Calculated properties

The reaction Si-O + H2 → Si-H + H-O of one molecule with one Si-O bond in a-MgSiO$_3$ (at one 1.56 Å bond picked for a low transition state, with the attacked Si bonded to 4 O, and the leaving O to 1 Si and 1 Mg at an angle of 144° to the bond, before the molecule comes) was studied in r2SCAN+rVV10 (remark: a learned potential made the glass), where its net Bader charge of the silicon atom under attack equals 3.24 e and its AIM charge on the departing oxygen atom equals -1.60 e.
Within r2SCAN+rVV10, the reaction Si-CH3 + H2S → Si-SH + CH4 of one molecule with one Si-CH3 bond in hydrogenated amorphous silicon carbide (SiC:H) with 42% H (modelled as Si40C44H60) (at one 1.85 Å bond picked for a low transition state, with the attacked Si bonded to 4 C, and the leaving C to 3 H and 1 Si at angles of 105°, 111° and 116° to the bond, before the molecule comes) (remark: the glass is a bond-switching model) is found to have a net Bader charge of the silicon atom under attack of 2.78 e and an AIM charge on the departing carbon atom of -0.76 e.
The reaction Si-O + CH3OH → Si-OCH3 + H-O of one molecule with one Si-O bond in amorphous SiOCN containing 11 atomic percent hydrogen (modeled as Si$_{40}$O$_{40}$N$_{18}$C$_{10}$H$_{14}$) (at one 1.68 Å bond picked for a low product, with the attacked Si bonded to 2 O, 1 N and 1 C, and the leaving O to 2 Si at an angle of 153° to the bond, with the molecule beside it, before it reacts) was studied in r2SCAN+rVV10 (remark: the glass is a bond-switching model), where its net Bader charge of the silicon atom under attack equals 3.04 e, its AIM charge on the departing oxygen atom equals -1.63 e, its QTAIM charge of the molecule's O atom equals -1.19 e and its Bader effective charge of the H atom that undergoes transfer equals 0.62 e.
The reaction Si-O + CH3OH → Si-OCH3 + H-O of one molecule with one Si-O bond in porous low-k organosilicate glass (SiCOH) with two methyl groups per three Si atoms (simulated as Si$_{27}$C$_{18}$O$_{45}$H$_{54}$) (transition state of the attack on Si with 3 O and 1 C neighbours, at one 1.64 Å bond chosen for a low-lying TS, the departing O joined to 2 Si at 128° to the bond) was studied in r2SCAN+rVV10 (remark: the glass is a bond-switching model), where its net Bader charge of the silicon atom under attack equals 3.16 e, its AIM charge on the departing oxygen atom equals -1.56 e, its QTAIM charge of the molecule's O atom equals -1.36 e and its Bader effective charge of the H atom that undergoes transfer equals 0.67 e.
The reaction Si-O + HCl → Si-Cl + H-O of one molecule with one Si-O bond in bond-switching model of amorphous SiO$_2$ at normal density (reactant state with the molecule at the site, one scissile bond of 1.62 Å picked for a low-energy TS, attacked Si centre bearing 4 O, departing O bearing 2 Si at 122° to the scissile bond) was studied in r2SCAN+rVV10 (remark: the glass is a bond-switching model), where its net Bader charge of the silicon atom under attack equals 3.26 e, its AIM charge on the departing oxygen atom equals -1.61 e, its QTAIM charge of the molecule's Cl atom equals -0.37 e and its Bader effective charge of the H atom that undergoes transfer equals 0.38 e.
The reaction Si-O + NH3 → Si-NH2 + H-O of one molecule with one Si-O bond in a-Hf$_2$Si$_2$O$_5$N$_2$ (at one 1.61 Å bond picked for a low transition state, with the attacked Si bonded to 3 O and 1 N, and the leaving O to 1 Si and 1 Hf at an angle of 166° to the bond, in the product) was studied in r2SCAN+rVV10 (remark: a learned potential made the glass; other bonds change too; the attacked bond doesn't fully break), where its net Bader charge of the silicon atom under attack equals 3.20 e, its AIM charge on the departing oxygen atom equals -1.44 e, its QTAIM charge of the molecule's N atom equals -1.56 e and its Bader effective charge of the H atom that undergoes transfer equals 0.62 e.
The reaction Si-Si + H2 → Si-H + H-Si of one molecule with one Si-Si bond in Si$_{52}$N$_{56}$H$_{16}$ model of Si-rich a-SiN:H with 13% hydrogen content (at one 2.37 Å bond picked as typical, with the attacked Si bonded to 1 H, 2 N and 1 Si, and the leaving Si to 2 N and 2 Si at angles of 105°, 115° and 124° to the bond, before the molecule comes) was studied in r2SCAN+rVV10 (remark: the glass is a bond-switching model), where its net Bader charge of the silicon atom under attack equals 2.29 e and its AIM charge on the departing silicon atom equals 1.63 e.